crystal  case  method  remark  P⊥(mid-film)/P⊥(bulk) [%]
a shorted capacitor of polar (Pca21) Hf0.5Zr0.5O2 (001) between Si-ended CoSi2(001) electrodes  8 cation planes thick, ordered alloy, fluorite-type CoSi2 strained to fit the film, abrupt single-domain model, polarization counted from cubic fluorite, with 1 O removed for each outermost cation at its top interface, polarized toward the top interface  r2SCAN+rVV10  not checked against measurements; the electrode is strained by up to 5.1%  82
a shorted capacitor of polar (Pca21) Hf0.5Zr0.5O2 (001) between Mo(110) electrodes  8 cation planes thick, ordered alloy, bcc Mo strained to fit the film, abrupt single-domain model, polarization counted from cubic fluorite, with W in place of all the outermost cations and 1 O added for each outermost cation at its top interface, polarized toward the top interface  r2SCAN+rVV10  not checked against measurements  99
polar Pca2_1 Hf0.5Zr0.5O2(001) slab between the Ti faces of two TiN(111) electrodes shorted together  8 cation planes thick, ordered alloy, rock-salt TiN strained to fit the film, abrupt single-domain model, polarization counted from cubic fluorite, with 1 O added for each outermost cation at its top interface, polarized toward the top interface  r2SCAN+rVV10  not checked against measurements; a band edge is near the Fermi level in r2SCAN+rVV10, so carriers may spill into the film  89